r2SCAN+D3(BJ)-ATM predicts that the ordered AlP0.5As0.5(1 1 0) surface (space group I-42d, No. 122) (9.8 Å film) has a computed band gap of 1.25 eV.
r2SCAN+rVV10 predicts that intermetallic YAu3 (space group Pmmn, No. 59) has a volume of 19.5 Å³/atom.
DFT (r2SCAN) predicts that intermetallic YNiZn4 (space group P-6m2, No. 187) has a lattice constant a of 5.127 Å and a lattice constant c of 4.150 Å.
DFT (r2SCAN) gives the (100) surface of In3BiSe (space group P21/m) (19.5 Å film) a work function of 4.48 eV.